Simulation summary

r2SCAN run on Al5S21Y9 (space group R3, rhombohedral) finished: pressure derivative of the band gap = -2.9 meV/GPa, calculated volumetric deformation potential of the energy gap = 0.19 eV, bulk modulus under hydrostatic loading = 66.4 GPa
r2SCAN run on ClF6Na3Sn2 (space group R-3c, rhombohedral) finished: pressure derivative of the band gap = -110 meV/GPa, calculated volumetric deformation potential of the energy gap = 2.49 eV, calculated direct band gap deformation potential ∂E_g,dir/∂ln V = 2.23 eV, bulk modulus under hydrostatic loading = 22.7 GPa
r2SCAN run on C3S2SeY6 (space group C2/m, monoclinic) finished: pressure derivative of the band gap = -27.5 meV/GPa, calculated volumetric deformation potential of the energy gap = 2.95 eV, calculated direct band gap deformation potential ∂E_g,dir/∂ln V = 2.57 eV, bulk modulus under hydrostatic loading = 107 GPa
r2SCAN run on Bi2InMgO6 (space group R3, rhombohedral) finished: pressure derivative of the band gap = -22.4 meV/GPa, calculated volumetric deformation potential of the energy gap = 2.56 eV, calculated direct band gap deformation potential ∂E_g,dir/∂ln V = -0.55 eV, volume dependence of the magnetic moment, ∂ln m/∂ln V = 0.15, bulk modulus under hydrostatic loading = 114 GPa
r2SCAN+rVV10 run on As2AuK5 (space group P63/mmc, hexagonal) finished: pressure derivative of the band gap = 117 meV/GPa, calculated volumetric deformation potential of the energy gap = -2.39 eV, calculated direct band gap deformation potential ∂E_g,dir/∂ln V = -2.78 eV, bulk modulus under hydrostatic loading = 20.4 GPa
r2SCAN+rVV10 run on C9H10AgNO2 (space group P21) finished: pressure derivative of the band gap = -94.0 meV/GPa, calculated volumetric deformation potential of the energy gap = 1.44 eV, calculated direct band gap deformation potential ∂E_g,dir/∂ln V = 1.81 eV, bulk modulus under hydrostatic loading = 15.3 GPa
r2SCAN run on CsPrMo2O8 (space group Pccm) (remark: 4f levels left out) finished: pressure derivative of the band gap = -29.1 meV/GPa, calculated volumetric deformation potential of the energy gap = 1.03 eV, calculated direct band gap deformation potential ∂E_g,dir/∂ln V = 1.03 eV, bulk modulus under hydrostatic loading = 35.6 GPa
r2SCAN run on Cr2S3 (space group R-3c, rhombohedral) finished: pressure derivative of the band gap = 9.4 meV/GPa, calculated volumetric deformation potential of the energy gap = -1.00 eV, calculated direct band gap deformation potential ∂E_g,dir/∂ln V = -0.89 eV, volume dependence of the magnetic moment, ∂ln m/∂ln V = 0.44, bulk modulus under hydrostatic loading = 106 GPa
r2SCAN+U run on KBaFeO3 (space group Cmce) finished: pressure derivative of the band gap = -11.8 meV/GPa, calculated volumetric deformation potential of the energy gap = 0.69 eV, calculated direct band gap deformation potential ∂E_g,dir/∂ln V = 0.70 eV, volume dependence of the magnetic moment, ∂ln m/∂ln V = 0.05, bulk modulus under hydrostatic loading = 58.8 GPa
r2SCAN run on Al5KS8 (space group C2/m, monoclinic) finished: pressure derivative of the band gap = 9.1 meV/GPa, calculated volumetric deformation potential of the energy gap = -0.58 eV, calculated direct band gap deformation potential ∂E_g,dir/∂ln V = 0.19 eV, bulk modulus under hydrostatic loading = 63.8 GPa
r2SCAN run on La2MgO6Pt (space group R-3, rhombohedral) finished: pressure derivative of the band gap = 22.3 meV/GPa, calculated volumetric deformation potential of the energy gap = -3.67 eV, calculated direct band gap deformation potential ∂E_g,dir/∂ln V = -3.67 eV, bulk modulus under hydrostatic loading = 164 GPa
r2SCAN+rVV10 run on S3Sn2Tl2 (space group C2/c, monoclinic) finished: pressure derivative of the band gap = -115 meV/GPa, calculated volumetric deformation potential of the energy gap = 2.73 eV, calculated direct band gap deformation potential ∂E_g,dir/∂ln V = 2.40 eV, bulk modulus under hydrostatic loading = 23.7 GPa
r2SCAN+rVV10 run on C24H28B2N16O2Sr (space group P-1, triclinic) finished: pressure derivative of the band gap = -147 meV/GPa, calculated volumetric deformation potential of the energy gap = 1.73 eV, calculated direct band gap deformation potential ∂E_g,dir/∂ln V = 1.72 eV, bulk modulus under hydrostatic loading = 11.8 GPa
r2SCAN+rVV10 run on HgCd4Te5 (space group R3m) finished: pressure derivative of the band gap = 61.3 meV/GPa, calculated volumetric deformation potential of the energy gap = -2.63 eV, calculated direct band gap deformation potential ∂E_g,dir/∂ln V = -2.63 eV, bulk modulus under hydrostatic loading = 42.9 GPa
r2SCAN run on SrCu3Hf4O12 (space group Im-3) finished: pressure derivative of the band gap = 3.3 meV/GPa, calculated volumetric deformation potential of the energy gap = -0.68 eV, calculated direct band gap deformation potential ∂E_g,dir/∂ln V = -0.55 eV, volume dependence of the magnetic moment, ∂ln m/∂ln V = 0.13, bulk modulus under hydrostatic loading = 209 GPa
r2SCAN+rVV10 run on Sb2Se5Sn (space group P1, triclinic) finished: pressure derivative of the band gap = -211 meV/GPa, calculated volumetric deformation potential of the energy gap = 2.25 eV, calculated direct band gap deformation potential ∂E_g,dir/∂ln V = 1.08 eV, bulk modulus under hydrostatic loading = 10.7 GPa
r2SCAN+U run on F6K2MnNa (space group I4/mmm, tetragonal) finished: pressure derivative of the band gap = -8.9 meV/GPa, calculated volumetric deformation potential of the energy gap = 0.44 eV, calculated direct band gap deformation potential ∂E_g,dir/∂ln V = 0.47 eV, volume dependence of the magnetic moment, ∂ln m/∂ln V = 0.05, bulk modulus under hydrostatic loading = 49.7 GPa
r2SCAN run on Ba2O8Ti3 (space group C2/m, monoclinic) finished: pressure derivative of the band gap = 5.1 meV/GPa, calculated volumetric deformation potential of the energy gap = -0.62 eV, calculated direct band gap deformation potential ∂E_g,dir/∂ln V = -0.74 eV, bulk modulus under hydrostatic loading = 121 GPa
r2SCAN run on CaF5Pd (space group Immm, orthorhombic) finished: pressure derivative of the band gap = -1.0 meV/GPa, calculated volumetric deformation potential of the energy gap = 0.08 eV, calculated direct band gap deformation potential ∂E_g,dir/∂ln V = 0.54 eV, volume dependence of the magnetic moment, ∂ln m/∂ln V = 0.94, bulk modulus under hydrostatic loading = 74.4 GPa
r2SCAN+U run on F6FeSc (space group R-3, rhombohedral) finished: pressure derivative of the band gap = -90.6 meV/GPa, calculated volumetric deformation potential of the energy gap = 1.07 eV, calculated direct band gap deformation potential ∂E_g,dir/∂ln V = 1.07 eV, volume dependence of the magnetic moment, ∂ln m/∂ln V = 0.00, bulk modulus under hydrostatic loading = 11.8 GPa
r2SCAN run on As3O9Sc (space group Cc, monoclinic) finished: pressure derivative of the band gap = 17.8 meV/GPa, calculated volumetric deformation potential of the energy gap = -0.67 eV, calculated direct band gap deformation potential ∂E_g,dir/∂ln V = -0.35 eV, bulk modulus under hydrostatic loading = 37.5 GPa
r2SCAN+rVV10 run on Ba2CaTe3 (space group P-3m1, trigonal) finished: pressure derivative of the band gap = -65.5 meV/GPa, calculated volumetric deformation potential of the energy gap = 2.30 eV, calculated direct band gap deformation potential ∂E_g,dir/∂ln V = 1.91 eV, bulk modulus under hydrostatic loading = 35.0 GPa
r2SCAN+U run on B2CeClO4 (space group P-1, triclinic) finished: pressure derivative of the band gap = -5.9 meV/GPa, calculated volumetric deformation potential of the energy gap = 0.44 eV, calculated direct band gap deformation potential ∂E_g,dir/∂ln V = 0.48 eV, volume dependence of the magnetic moment, ∂ln m/∂ln V = 0.04, bulk modulus under hydrostatic loading = 73.8 GPa
r2SCAN run on BiCaFO2 (space group P21/m, monoclinic) finished: pressure derivative of the band gap = -68.9 meV/GPa, calculated volumetric deformation potential of the energy gap = 2.83 eV, calculated direct band gap deformation potential ∂E_g,dir/∂ln V = -0.44 eV, bulk modulus under hydrostatic loading = 41.1 GPa
r2SCAN+U+rVV10 run on H6NO6P2V (space group Cmc21, orthorhombic) finished: pressure derivative of the band gap = -7.1 meV/GPa, calculated volumetric deformation potential of the energy gap = 0.30 eV, calculated direct band gap deformation potential ∂E_g,dir/∂ln V = 0.32 eV, volume dependence of the magnetic moment, ∂ln m/∂ln V = 0.06, bulk modulus under hydrostatic loading = 42.6 GPa
r2SCAN run on MgMnS8Sc4 (space group R3m, rhombohedral) finished: pressure derivative of the band gap = -41.7 meV/GPa, calculated volumetric deformation potential of the energy gap = 3.15 eV, calculated direct band gap deformation potential ∂E_g,dir/∂ln V = 3.02 eV, volume dependence of the magnetic moment, ∂ln m/∂ln V = 0.05, bulk modulus under hydrostatic loading = 75.5 GPa
r2SCAN run on P2Te2O9 (space group Cc) finished: pressure derivative of the band gap = 82.3 meV/GPa, calculated volumetric deformation potential of the energy gap = -4.65 eV, calculated direct band gap deformation potential ∂E_g,dir/∂ln V = -4.40 eV, bulk modulus under hydrostatic loading = 56.5 GPa
r2SCAN+rVV10 run on F6GeH10N4 (space group P21/c, monoclinic) finished: pressure derivative of the band gap = -44.7 meV/GPa, calculated volumetric deformation potential of the energy gap = 1.27 eV, calculated direct band gap deformation potential ∂E_g,dir/∂ln V = 1.27 eV, bulk modulus under hydrostatic loading = 28.3 GPa
r2SCAN+rVV10 run on Ga2NiSe4 (space group P-3m1, trigonal) finished: pressure derivative of the band gap = 54.1 meV/GPa, calculated volumetric deformation potential of the energy gap = -1.98 eV, calculated direct band gap deformation potential ∂E_g,dir/∂ln V = -2.00 eV, volume dependence of the magnetic moment, ∂ln m/∂ln V = 0.17, bulk modulus under hydrostatic loading = 36.5 GPa
r2SCAN run on CCuO5Sr2 (space group I-42m, tetragonal) finished: pressure derivative of the band gap = 1.5 meV/GPa, calculated volumetric deformation potential of the energy gap = -0.14 eV, calculated direct band gap deformation potential ∂E_g,dir/∂ln V = 1.70 eV, volume dependence of the magnetic moment, ∂ln m/∂ln V = 0.17, bulk modulus under hydrostatic loading = 94.8 GPa
r2SCAN run on B18CScSi4 (space group C2/m, monoclinic) finished: pressure derivative of the band gap = 2.2 meV/GPa, calculated volumetric deformation potential of the energy gap = -0.41 eV, calculated direct band gap deformation potential ∂E_g,dir/∂ln V = -0.26 eV, bulk modulus under hydrostatic loading = 184 GPa
r2SCAN+U run on CaFeO6Te (space group P-31c, trigonal) finished: pressure derivative of the band gap = 2.0 meV/GPa, calculated volumetric deformation potential of the energy gap = -0.20 eV, calculated direct band gap deformation potential ∂E_g,dir/∂ln V = -0.23 eV, volume dependence of the magnetic moment, ∂ln m/∂ln V = 0.15, bulk modulus under hydrostatic loading = 98.2 GPa